| compound | space group | case | method | result |
|---|---|---|---|---|
| TiPtAuZn | I-4m2 | - | vdW-DF | N(E) within ~0.2 eV of EF 0.787 states/eV per atom; mean Fermi velocity ⟨vF⟩ 3.917 10⁵ m/s |
| Si3C | P-4m2 | +0.8% biaxial strain in the (001) plane | PBEsol | out-of-plane strain ε⊥ for the (001) orientation -0.611 % |
| RhNi | P4/mmm, tetragonal | - | PBEsol | bulk modulus K 262 GPa |
| Rb5NaH6 | P-62m | - | SevenNet-l3i5 (machine-learned potential) | formation enthalpy -0.13 eV per atom |